When BaSrFe$_2$Co$_2$P$_4$ [C222, #21] (2 + 2 superlattice) is calculated with r²SCAN, the density is 5.642 g/cm³, the mean distance to the nearest neighbour is 2.394 Å, the lattice constant a is 5.277 Å, the lattice constant b is 12.23 Å, the lattice constant c is 10.55 Å and the mean distance from Ba to its 20 nearest neighbours is 3.492 Å.
We ran r²SCAN on Cu$_3$Ni$_3$C$_2$ [R-3, #148] (2 + 2 superlattice) and found that its density is 7.901 g/cm³, its mean distance to the nearest neighbour is 1.879 Å, its lattice constant a is 4.663 Å, its lattice constant c is 26.17 Å, its mean distance from Ni to its 2 nearest neighbours is 1.852 Å and its mean distance from Cu to its 2 nearest neighbours is 1.967 Å.
We ran GGA-PBEsol on MgIr2CoC [P4/mmm] and found that its density is 12.95 g/cm³, its mean distance to the nearest neighbour is 2.116 Å, its lattice constant a is 4.031 Å, its lattice constant c is 3.786 Å and its mean distance from Ir to its 2 nearest neighbours is 2.015 Å.
We ran GGA-PBEsol on CsKRuI$_6$ [R-3m, #166] (2 + 2 superlattice) and found that its density is 5.096 g/cm³, its mean distance to the nearest neighbour is 2.946 Å, its lattice constant a is 7.818 Å, its lattice constant c is 38.21 Å, its mean distance from K to its 12 nearest neighbours is 3.894 Å and its mean distance from Cs to its 12 nearest neighbours is 3.920 Å.
We ran r²SCAN on ordered Sr$_{0.5}$Ca$_{0.5}$O [R-3m, #166] (2 + 2 superlattice) and found that its density is 4.265 g/cm³, its mean distance to the nearest neighbour is 2.484 Å, its lattice constant a is 3.527 Å, its lattice constant c is 34.64 Å, its mean distance from Sr to its 6 nearest neighbours is 2.545 Å and its mean distance from Ca to its 6 nearest neighbours is 2.448 Å.
We ran r²SCAN on Sc$_2$TaNbN$_4$ [R3m, #160] (2 + 2 superlattice) and found that its density is 7.975 g/cm³, its mean distance to the nearest neighbour is 2.192 Å, its lattice constant a is 3.052 Å, its lattice constant c is 65.01 Å, its mean distance from Nb to its 6 nearest neighbours is 2.223 Å and its mean distance from Ta to its 6 nearest neighbours is 2.218 Å.
When Ta2Te2Se3S3 [C2] (2 + 2 superlattice) is calculated with GGA-PBEsol, the density is 6.973 g/cm³, the mean distance to the nearest neighbour is 2.545 Å, the lattice constant a is 8.337 Å, the lattice constant b is 8.527 Å, the lattice constant c is 12.73 Å and the β of the conventional cell is 90.02 °.
We ran HSE06+D3 on Ga$_2$AlInSe$_2$S$_2$ [P3m1, #156] (2 + 2 superlattice) and found that its density is 4.210 g/cm³, its mean distance to the nearest neighbour is 2.439 Å, its lattice constant a is 3.744 Å, its lattice constant c is 32.71 Å, its mean distance from Al to its 4 nearest neighbours is 2.390 Å and its mean distance from In to its 4 nearest neighbours is 2.519 Å.
We ran r²SCAN on Hf2CuPd [Pmm2] (3 + 3 superlattice) and found that its density is 12.55 g/cm³, its mean distance to the nearest neighbour is 2.706 Å, its lattice constant a is 3.332 Å, its lattice constant b is 9.953 Å, its lattice constant c is 6.304 Å and its mean distance from Pd to its 14 nearest neighbours is 3.007 Å.
We ran r²SCAN on ZrScCu$_4$Ag$_6$ [Pmn2$_1$, #31] (2 + 2 superlattice) and found that its density is 8.870 g/cm³, its mean distance to the nearest neighbour is 2.673 Å, its lattice constant a is 5.044 Å, its lattice constant b is 10.73 Å, its lattice constant c is 7.176 Å and its mean distance from Sc to its 16 nearest neighbours is 3.069 Å.
When AgGaS2 [P3m1] is calculated with HSE06, the density is 5.287 g/cm³, the mean distance to the nearest neighbour is 2.446 Å, the lattice constant a is 3.576 Å, the lattice constant c is 6.856 Å and the mean distance from Ga to its 6 nearest neighbours is 2.466 Å. Measurements on AgGaS2 (chalcopyrite, I-42d) find a density of 4.72 g/cm³ (X-ray).
When Cu$_2$AlGaS$_4$ [P222$_1$, #17] (2 + 2 superlattice) is calculated with HSE06, the density is 3.896 g/cm³, the mean distance to the nearest neighbour is 2.284 Å, the lattice constant a is 5.348 Å, the lattice constant b is 10.49 Å, the lattice constant c is 5.351 Å and the mean distance from Ga to its 4 nearest neighbours is 2.288 Å.